GeCl₂(NCO)⁺ + Cl + 2e⁻ channel in electron ionization of gaseous GeCl₃(NCO)
functional: B2GP-PLYP-D3(BJ)//ωB97X-D3(BJ)
remark: not checked against measurements
thermodynamic energy threshold E_thr at 0 K: 12.14 eV

gas-phase dissociative ionization e⁻ + RhMeF2 → RhMeF⁺ + F + 2 e⁻
functional: r²SCAN-D4//ωB97X-D3(BJ)
remark: not checked against measurements
thermodynamic energy threshold E_thr at 0 K: 13.10 eV

polar dissociation of an isolated SiHClI molecule to SiHI⁺ and Cl⁻ by electron impact
functional: PBE0-D3(BJ)//ωB97X-D3(BJ)
remark: not checked against measurements
thermodynamic energy threshold E_thr at 0 K: 8.60 eV

Cl⁻ production by DEA to gas-phase CFClI with CFI as the neutral fragment
functional: ωB97M-V//ωB97X-D3(BJ)
remark: not checked against measurements
thermodynamic energy threshold E_thr at 0 K: -0.87 eV